Simulation summary

We ran ωB97X-D3(BJ) on the addition channel of the gas-phase MoO2Br2 + HCl reaction leading to MoO(OH)Br2Cl and found that its Mo Hirshfeld charge (product) is 0.82 e.
When the gas-phase reaction Co(acac)2 + NH3 → Co(NH2)(acac) + Hacac (acac: acetylacetonato) is calculated with ωB97M-V//PBE0-D3(BJ) (remark: not checked against measurements), the ΔrH(298 K) is 156.1 kJ/mol, the ΔG_rxn at 298 K and 1 bar is 136 kJ/mol, the ΔG_rxn at 500 K and 1 bar is 122 kJ/mol and the ΔG_rxn at 700 K and 1 bar is 107 kJ/mol.
When randomly placed Si vacancies in WSi2 [I4/mmm] (Si-site fraction 9%, overall site fraction 5.8/100) is calculated with r2SCAN on PBEsol geometries, the approximate W share of the projected DOS at the Fermi level is 91 % and the approximate Si share of the projected DOS at the Fermi level is 9 %.
When the molybdenum interstitial (Mo(i)) in tetragonal PbTiO3 is calculated with r2SCAN with HSE06 band edges (remark: a lower state may be missing; a further charge may be stable), the q_max (stable charge states) is 6 e and the lowest value of q among the stable charge states is 2 e.
We ran transition-state theory on r2SCAN+rVV10 on the reaction Hf(OtBu)4 → C16H35HfO4* + H* (by C-H scission; Hf(OtBu)4 = tetrakis(tert-butoxo)hafnium) at a full inhibitor layer of bis(dimethylamino)dimethylsilane (bound by SiMe2(NMe2)2 → SiC6H17N2* + ½ H2; 1.9 per nm²), less one molecule per cell, on bare Ru(0001) slab (in-plane cell area 1.57 nm², pressure of the gas 10 Pa) (remark: not checked against measurements; with estimated vibrations) and found that its Arrhenius activation energy of the surface reaction starting from the adsorbed state at 250 °C is 0.52 eV, its log10 A (s⁻¹), reaction from the adsorbed state, 250 °C is 11.4, its base-10 logarithm of the unimolecular rate constant from the adsorbed state in s⁻¹ at 250 °C is 6.3, its log10 of the reverse rate constant in s⁻¹ at 250 °C is 5.1 and its log10 of the reaction probability at 250 °C is -1.8.
When an ordered monolayer of the sulfonic acid C4H10O3S (R-SO3H → RSO3* + ½ H2, R = butyl) on unmodified copper (111) (packing density 3.64 molecules/nm², 1 per supercell) is calculated with rev-vdW-DF2 (remark: not checked against measurements), the per-molecule reaction energy ΔE_r (from the uncoated surface and gaseous reactant, ΔE_r < 0 favorable) is -1.15 eV, the area-normalised energy of reaction between the uncoated substrate and the vapour (negative when exothermic) is -4.2 eV/nm² and the work function Φ of the uncoated substrate is 5.07 eV.
We ran r2SCAN+rVV10 on rescaled rev-vdW-DF2 geometries on C in place of one Nb atom 3.3 Å below the Si-terminated NbSi2(10-12) surface (C relaxes off the site) (remark: the same calculation in rev-vdW-DF2 missed its lab check on pure metals; a host atom moved far off its site) and found that its reaction energy for C substitution on the Nb site, consuming CH4(g) and producing 2 H2(g) and Nb(s) is 6.02 eV and its E_seg (vs. equivalent site 4.1 Å deep, negative when this site is preferred) is -1.40 eV.
When the oxygen interstitial (O(i)) in 2H-AlN (charge -1, spin 1/2, about Cs symmetry, nucleus: O with 3 Al at 1.73 to 1.96 Å, part of the defect, 2.03 Å from the atom with the most spin) is calculated with r2SCAN on HSE06 geometries (remark: this charge is never the stable one; in a test radical the isotropic part was over 25% off the all-electron value), the ¹⁷O isotropic hyperfine coupling constant is -102 MHz and the uniaxial hyperfine constant b of the oxygen-17 nucleus (A∥ = a + 2b) is -40.2 MHz.
We ran a collision-limit estimate on ωB97M-V//PBE0-D3(BJ) on the gas-phase reaction GeMe4 → GeMe3 + Me (remark: not checked against measurements) and found that its maximum possible log10 k∞ at 200 °C, k∞ in s⁻¹ is -18.2, its maximum possible log10 k∞ at 300 °C, k∞ in s⁻¹ is -11.7 and its maximum possible log10 k∞ at 400 °C, k∞ in s⁻¹ is -7.2.
When interstitial H in amorphous In-Zn oxide (In:Zn = 2:1) (mean over samples, Fermi level at the conduction band minimum, against ½H2) is calculated with r2SCAN (remark: a learned potential made the glass; not checked against measurements), the formation energy at the most stable site in charge state +1 is -1.70 eV and the minimum E_form over sites (q = -1, non-hydride structures omitted at q = -1) is 1.04 eV.
When the hydrolysis in liquid water of the Si–C linkage of a SiF3-CH3 cluster representing a low-dielectric-constant organosilicate (3 additional explicit water molecules, pure water, associative mechanism) is calculated with ωB97M-V/C-PCM//B3LYP-D4 (remark: this method missed its lab check; the change with temperature is unreliable), the common logarithm of the transition-state theory (TST) rate per bond per second in pure water at 80 °C is -12.4 and the common logarithm of the transition-state theory (TST) rate per bond per second in pure water at 160 °C is -9.3.
When the first transition state in the aqueous cleavage of the Si-N bond of Si(NH2)2F-NHSiH3 (a cluster model of silicon nitride) by HF with acetic acid (3 further explicit waters, etchant at 1 mol/L, its parts already together, associative path; at this point: Si-F forms) is calculated with B3LYP-D4/C-PCM, the Si–N distance to the leaving group is 1.691 Å, the magnitude of the imaginary vibrational frequency is 40 cm^-1, the incipient Si–F bond length is 2.529 Å and the angle between the forming bond and the leaving-group bond is 83 deg.
When an isolated Zn⁰–Ir⁰ atom pair (lowest state found, head-on (180° c.m. scattering), c.m. energies) is calculated with scalar-relativistic PBE0 (remark: not checked against measurements), the r_min(E = 300 eV) is 0.881 Å, the r_min(E = 1000 eV) is 0.660 Å and the r_min(E = 3000 eV) is 0.4872 Å.
When the cyclo[C(CH2CH3)CH2CH2CHCH] ring on the Ru/Si termination of CsCl-type RuSi(110) is calculated with rev-vdW-DF2 (remark: this method missed its lab check), the formation energy relative to CH4(g) and H2(g) is 5.45 eV.
We ran PBEsol at r2SCAN's lattice on Al on In's site next to interstitial H in bixbyite In2O3 [Ia-3] (charge +1, C1 symmetry) and found that its H-O bond distance at the defect site is 1.001 Å, its H···A distance (A = nearest acceptor faced by the defect H, here O) is 1.809 Å and its mean separation of the defect's aluminum atom from 2 neighbouring oxygen atoms is 1.935 Å.
We ran HSE06-D3(BJ)//r2SCAN+rVV10 on the reaction O-Ti(NMe2)3* + H2O → O-Ti(NMe2)2(OH)* + HNMe2 (co-reactant's ligand exchange; following O-H* + Ti(NMe2)4 → O-Ti(NMe2)3* + HNMe2; the grafted Ti is bonded to one O of the surface) on anatase TiO2(001) with a terminal hydroxyl coverage of 4.7 OH/nm² (surface supercell of 1.28 nm²) (remark: r2SCAN+rVV10 missed its lab check on barriers; a barrierless path may exist; a higher saddle may lie on the way; a lower path may exist) and found that its activation barrier from the adsorbed state is 0.91 eV, its transition state energy with respect to the isolated reactants is 0.23 eV and its activation energy of the reverse reaction starting from the adsorbed products is 0.91 eV.